First-principles data

Crystal	Symmetry	Method	Result
tetragonal Bi4ZnBa4	P42/nmc	r²SCAN+rVV10	mean Ba Bader volume 31.5 Å3; mean Zn Bader volume 18.2 Å3; mean Bi Bader volume 55.9 Å3
U4PuO10	R-3m	r²SCAN+U	mean U Bader volume 15.9 Å3; mean Pu Bader volume 16.1 Å3; mean O Bader volume 12.4 Å3
tetragonal Ra2Cu2CmNbO8	P4/mmm	r²SCAN+U	mean Ra Bader volume 24.4 Å3; mean Cu Bader volume 10.4 Å3; average Bader volume of Cm 16.1 Å3; mean Nb Bader volume 8.7 Å3; mean O Bader volume 12.5 Å3
orthorhombic ZnCu2F6	Pnnm	r²SCAN+U	mean Cu Bader volume 9.3 Å3; mean Zn Bader volume 8.6 Å3; mean F Bader volume 13.4 Å3
Cs2LiAlBr6	Fm-3m	r²SCAN+rVV10	mean Cs Bader volume 35.4 Å3; mean Li Bader volume 4.1 Å3; mean Al Bader volume 5.1 Å3; mean Br Bader volume 36.0 Å3
orthorhombic GaPtEr	Pnma	r2SCAN	mean Er Bader volume 15.2 Å3; mean Pt Bader volume 26.1 Å3; mean Ga Bader volume 15.5 Å3
trigonal Cu2ThP2	P-3m1	r2SCAN	mean Th Bader volume 20.8 Å3; mean Cu Bader volume 13.5 Å3; mean P Bader volume 21.2 Å3
Ti3Ru4Ge	Pmmm	r2SCAN	mean Ti Bader volume 8.9 Å3; mean Ru Bader volume 18.3 Å3; mean Ge Bader volume 13.3 Å3
tetragonal NiFe3	I4/mmm	r2SCAN	mean Fe Bader volume 11.4 Å3; mean Ni Bader volume 12.4 Å3
CoC4O4·6H2O	P21/c	r²SCAN+U+rVV10	mean Co Bader volume 9.3 Å3; mean H Bader volume 1.6 Å3; mean C Bader volume 8.6 Å3; mean O Bader volume 16.2 Å3
tetragonal In5AuRh4	P4/mmm	r2SCAN	mean Rh Bader volume 18.1 Å3; mean Au Bader volume 22.0 Å3; mean In Bader volume 15.3 Å3
SrNiCoF6	P-31c	r²SCAN+U	mean Sr Bader volume 17.6 Å3; mean Ni Bader volume 8.8 Å3; mean Co Bader volume 9.2 Å3; mean F Bader volume 15.2 Å3